Simulation summary

According to transition-state theory on optB88-vdW//r²SCAN+rVV10 (no better than guessing on published processes), the initial uptake of tricarbonyl(trimethylenemethane)ruthenium after the inhibitor C6H6 (100 Pa; a layer with a one-molecule gap in each cell wherever it stays) on bare Ru(0001) versus methylated amorphous SiO2 (a model of SiOCH), with 2.8 Si-CH3 and 1.4 OH per nm² (precursor at 10 Pa) (remark: r2SCAN+rVV10 missed its lab check on sticking probabilities; first steps on ideal surfaces, not a film's selectivity; one patch of a glass that a learned potential made; the slab may have a lower form; this approach missed its lab check on selectivity; uptake on Ru(0001) may be too high; uptake on SiOCH may be too low) has a log10 of the uptake rate on Ru(0001) over that on SiOCH (150 °C) of 8.2. At the r²SCAN on HSE06 geometries level, a N–As defect pair (N_i–As_Si) in c-Si (charge +1, spin 1/2, about C1 symmetry, nucleus: Si with 4 Si at 2.33 to 2.36 Å, 3.72 Å from the atom with the most spin, the higher in isotropic coupling's size of 2 such) (remark: this charge is never the stable one; the isotropic part lacks core polarization) shows an isotropic ²⁹Si hyperfine coupling a of -25.5 MHz and an axial ²⁹Si hyperfine coupling b (A∥ = a + 2b) of -3.57 MHz. At the PBEsol level, Hf-substituted perovskite SrTiO3 (2 Hf on Ti sites per 8 formula units) (Cc (No. 9), one stress-free SQS cell, pseudocubic setting with a ≤ b ≤ c) (remark: the same calculation in PBEsol on the r2SCAN+rVV10 structure missed its lab check; functionals give different space groups) shows an optical permittivity along a of 5.61, an optical permittivity along b of 5.61 and an optical permittivity along c of 5.32. At the r2SCAN level, a Zn atom (bonded to 5 O; 3.65 Å from the defect) at interstitial H (charge +1; as a hydroxyl; nearest metals Zn at 2.4 Å, Zn at 2.5 Å, Zn at 2.5 Å, Zn at 2.6 Å and Ga at 2.8 Å) in amorphous oxide with a metal composition of In:Ga:Zn = 1:3:6 (remark: not checked against measurements; a learned potential made the glass; without the cell's charged background, about 0.2 eV higher per unit of positive charge; with the core hole its sign may differ) shows an initial-state Zn 1s binding-energy shift (relative to its element's mean in the defect-free film) of 0.41 eV and an initial-state Zn 1s binding-energy shift (relative to the same atom without the defect) of 0.15 eV. At the r2SCAN level, the Σ11 (332)[1-10] symmetric tilt grain boundary in bcc Mo (remark: this method missed its lab check) shows a grain boundary energy of 1.934 J/m² and an excess volume per area of 0.22 Å. According to r²SCAN+rVV10, atomic N adsorbed on bare GaAs(110) (coverage 0.74 per nm²) (remark: a bond of the surface opens) has a net Bader charge on the adsorbate of -1.47 e, a vacuum level shift on adsorption of -0.06 eV and a magnitude of the adsorbate's Hirshfeld spin moment of 0.22 μB. At the rev-vdW-DF2 level, *Al(CH3)3Br → *Al(CH3)2Br + *CH3 on the Al-terminated (110) facet of Al3Ta (remark: this method missed its lab check) shows an activation barrier from the adsorbed reactant of 0.40 eV. At the PBE0-D3(BJ) level, the gas-phase reaction ZnMe(StBu) → ZnMe(SH) + Me2C=CH2 (remark: not checked against measurements) shows a reaction enthalpy at 298 K of 70.5 kJ/mol and a reaction entropy at 298 K and 1 bar of 179 J/(mol K). According to r²SCAN+rVV10, wurtzite GaN alloyed with In at 8.33% of the cation sites ((0001) film, +2% biaxial strain, one Ga44In4N48 SQS, single-domain) (remark: not checked against measurements) has an elastic constant C11 of 314 GPa, an elastic constant C12 of 105 GPa, an elastic constant C13 of 91 GPa, an elastic constant C33 of 342 GPa and an elastic constant C44 of 94 GPa. According to HSE06, Ta incorporated on the Y sublattice (Ta_Y) in rhombohedral YOF (remark: the carriers may be the host's own; a charge may not be stable; a further charge may be stable) has a lowest stable charge of -3 e. At the LC-ωPBE-D3(BJ)/SMD//B3LYP-D4 level, the aqueous oxidation of the Ge-Ge bond of GeH2(GeH3)-GeH3 (a cluster model of germanium) by H2O2 with F⁻ (microsolvated by 3 additional waters, 1 M etchant with its components preassociated, oxidation in a single step) (remark: this method missed its lab check) shows a Gibbs energy of the reactant complex relative to the separated reactants (25 °C) of 18.7 kJ/mol, a Gibbs energy of the transition state relative to the separated reactants (2 Ge-O bonds form, Ge-Ge breaks, O-O breaks and 2 H transfers, 25 °C) of 200.1 kJ/mol and a Gibbs energy of the product complex relative to the separated reactants (25 °C) of -317.2 kJ/mol. At the RPBE on rescaled r²SCAN geometries level, an isolated 0.99 nm thick (110) slab of Cu-Al compound CuAl2 in I4/mcm (9-layer slab, Al-terminated on both sides, outermost Al–Al interlayer spacing 1.35 Å before relaxation) shows a density of states at the Fermi level of 0.407 states/(eV atom). At the LDA level, Hf-doped rutile TiO2 (1 Hf replacing Ti in 8 formula units) (film with -2% biaxial strain in the (110) plane, C2/m symmetry, ideal rutile frame with a ≤ b, single-domain state at constant strain and 0 K) (remark: the same calculation in r2SCAN+rVV10 missed its lab check; for one orientation of the dopants; undoped rutile TiO2 comes out much too soft) shows a permittivity between fields of ±1 MV/cm (normal to the film) of 218, a polarization induced by 1 MV/cm (normal to the film) of 19.17 μC/cm² and an energy density stored at 1 MV/cm (normal to the film) of 6.40 J/cm³. According to r²SCAN+rVV10, wurtzite GaN with Be on 25% of the cation sites and Hf on 25% of the cation sites (stress-free, one quasi-random Ga24Be12Hf12N48 cell) (remark: this method missed its lab check) has an optical permittivity perpendicular to c of 5.86 and an optical permittivity along c of 6.05. According to B2GP-PLYP-D3(BJ)//ωB97X-D3(BJ), gas-phase CrO2H2 fragmenting into Cr(O)H2 and atomic oxygen (remark: not checked against measurements; the double hybrid and the other functionals disagree; spin-contaminated) has a bond dissociation energy at 0 K of 6.17 eV. At the LDA level, the polar Pca2₁ phase of HfO2 with 6.25 cat.% Al and compensating vacancies on 1.56% of O sites ((111) film, -1% biaxial strain, Hf30Al2O63 SQS cell, homogeneous polarization switching with polar and spacer layers interchanged) (remark: not checked against measurements) shows an energy of the reversed state relative to the start, with the dopants left in place of 20.2 meV per formula unit and a spontaneous polarization (half the charge switched along c) of 47.4 μC/cm². According to r²SCAN+rVV10, (Mg, Si)-codoped w-AlN with Mg on 8.33% and Si on 8.33% of cation sites ((0001) film, ε_xx = ε_yy = -1%, single SQS cell (Al40Mg4Si4N48)) has an effective coordination number of Al of 3.9, a mean bond length of Al of 1.876 Å, an effective coordination number of Mg of 4.0, a mean bond length of Mg of 2.012 Å, an effective coordination number of Si of 3.9 and a mean bond length of Si of 1.773 Å. At the r²SCAN+rVV10 level, the reaction [C4H9O3P]H* + HfCl4 → [C4H9O3P]HfCl3* + HCl at a full inhibitor layer of butylphosphonic acid (bound by BuPO3H2 + OH* → PC4H10O3* + H2O; 4.7 per nm²) on a-Ta2O5 (4.7 OH/nm²) (slab cell with a surface area of 1.27 nm²) (remark: one patch of a glass that a learned potential made; the slab has a lower form) shows a reacting H-Cl distance at the transition state of 1.42 Å, a reacting Hf-O distance at the transition state of 2.14 Å, a reacting O-H distance at the transition state of 1.40 Å and a reacting Hf-Cl distance at the transition state of 2.76 Å. At the harmonic transition-state theory on rev-vdW-DF2 level, the elementary step RhCl(CO)2* + AlCl2* → Rh(CO)2* + AlCl3* on Al/Rh-terminated RhAl(110) (remark: this method missed its lab check on barriers; close to its periodic image, so may depend on the cell's size; the saddle is only one stage's, and another may be higher; DFT didn't follow the whole path) shows a log10 of the forward rate constant in s⁻¹ (200 °C, per site at unit coverages) of 12.4, a log10 of the forward rate constant in s⁻¹ (300 °C, per site at unit coverages) of 12.3, a log10 of the forward rate constant in s⁻¹ (400 °C, per site at unit coverages) of 12.2 and a log10 of the backward rate constant in s⁻¹ (300 °C, per site at unit coverages) of 7.3. At the ωB97M-V//ωB97X-D3(BJ) level, the gas-phase dissociative ionization e⁻ + BCl2(Me-amd) → BCl(Me-amd)⁺ + Cl + 2 e⁻ (Me-amd: N,N'-dimethylacetamidinato) (remark: not checked against measurements) shows a thermochemical threshold energy at 0 K of 9.84 eV. According to r²SCAN-D4//ωB97X-D3(BJ), the gas-phase reaction Mo(cyclo[CH2CHCHCHCHCHCH])(CO)2 + C6H5OH → MoH(cyclo[CH2CHCHCHCHCHCH])(OC6H5)(CO)2 (second reactant: a molecular model of a phenolic hydroxyl; surface modeled: an oxidised carbon mask, or a resist) (remark: not checked against measurements) has an activation enthalpy at 298 K (from separated reactants, singlet path) of -20.7 kJ/mol. According to r²SCAN-D4//PBE0-D3(BJ), the gas-phase reaction BrF3 → BrF2 + F (remark: not checked against measurements) has a bond dissociation enthalpy at 298 K of 233.5 kJ/mol. According to RPBE//PBE0-D3(BJ), the gas-phase reaction CH3NCNCH3 → CH3NCN + CH3 has a reaction enthalpy at 298 K of 262.7 kJ/mol. According to PBEsol ΔSCF on r²SCAN+rVV10 geometries, an F atom (bonded to W; one of 4 alike) of intact adsorbed WF6 on Ru(0001), with a quarter layer of O in hcp hollows (2×2) (coverage 0.99 per nm²) (remark: its lab check passed, but had no case like this; partly dissociated, with a bond stretched by over 18%; a bond of the surface opens) has a core-level F 1s binding energy (from the Fermi level, calibrated to one measured line) of 683.61 eV. According to r²SCAN-D4/SMD//B3LYP-D4, H3PO4-mediated Si–N bond cleavage in the Si(NH2)2F-NHSiH3 cluster model of SiN_x in water (1 further explicit water, etchant at 1 mol/L, associative path) (remark: this method missed its lab check) has a Gibbs energy of the third intermediate relative to the separated reactants (adduct, 25 °C) of -71.6 kJ/mol, a Gibbs energy of the fourth intermediate relative to the separated reactants (adduct, 25 °C) of -85.4 kJ/mol, a Gibbs energy of the fifth intermediate relative to the separated reactants (adduct, 25 °C) of -101.3 kJ/mol, a Gibbs energy of the sixth transition state relative to the separated reactants (Si-N breaks, 25 °C) of -78.0 kJ/mol and a Gibbs energy of the product complex relative to the separated reactants (25 °C) of -107.3 kJ/mol. According to rev-vdW-DF2, Ru_Ni in NiSi(010) (Ni/Si-terminated, site depth 0.1 Å) (shortest axis b, longest axis c) has a height of Ru above the clean surface's top atoms of 0.11 Å, a displacement of Ru from the lattice site of 0.24 Å, a distance from Ru to the nearest Si of 2.33 Å, a distance from Ru to the nearest Ni of 2.71 Å, a Bader charge of Ru of -0.80 e and a largest displacement of a host atom of 0.15 Å. According to r²SCAN on HSE06 geometries, Ge on Si's site next to interstitial O in α-quartz SiO2 in P3221 (charge +2, spin 1, about C1 symmetry, nucleus: O with 2 Si at 1.62 Å, 2.93 Å from the atom with the most spin) has a quadrupole coupling eQVzz/h of ¹⁷O of -5.04 MHz and a net spin on the atom (in its Voronoi cell) of 0.010 electrons. At the r2SCAN level, an interstitial Sn atom in fluorinated silicate glass (SiOF) containing 7% F (average of the lowest-energy sites of the cells) (remark: not checked against measurements; the glass is a bond-switching model) shows a transition level above valence band (+2/+1) of 2.29 eV and a transition level above valence band (+1/0) of 3.84 eV. According to binary-encounter-Bethe (BEB) theory on Hartree-Fock orbitals with an ωB97M-V threshold, gaseous SnMe2(SiH3) (name: dimethyl(silyl)tin) (remark: not checked against measurements) has a peak total electron-impact ionization cross section of 14.9 Å² and an electron energy at the peak of the ionization cross section of 61 eV. At the ωB97M-V//r²SCAN+rVV10 level, the etch step CHF3(g) → CF2 (near the surface, with no covalent bond to it) + F (on 1 Ti) + H (on 1 O) (CHF3 breaking its C-F bond) on bare anatase TiO2(001) (A = 1.28 nm² per surface cell) (remark: not checked against measurements) shows an adsorption energy before reaction (negative if bound) of -0.62 eV and a reaction energy (from the separated reactants to the product) of -0.22 eV. According to PBEsol on rescaled r²SCAN geometries, the defect pair of interstitial hydrogen and off-center fluorine substituting for aluminum in Al in Fm-3m (supercell of 108 sites, d(F–H) = 2.56 Å, no host neighbors in common, CN(F–Al) = 3, CN(H–Al) = 3) (remark: not checked against measurements; takes r2SCAN's k-mesh correction, which is too large for this functional; may include binding to the vacancy beside F; the interaction reaches far, so further shells and periodic images may matter) has a binding energy (positive if they attract) of 0.371 eV. According to ωB97M-V/SMD//B3LYP-D4, the first transition state in the aqueous cleavage of the Si-O bond of SiH2(OSiH3)-OSiH3 (a cluster model of hydrogen silsesquioxane) by water (3 further explicit waters, in pure water, associative path; at this point: Si-O forms) (remark: the vibrations don't confirm a saddle) has a Si-O Wiberg bond order (bond to the leaving group) of 0.70, an intrinsic atomic orbital charge on the central Si of 1.33 e, an intrinsic atomic orbital charge on the leaving O of -1.01 e and a Si-O Wiberg bond order (forming bond) of 0.25.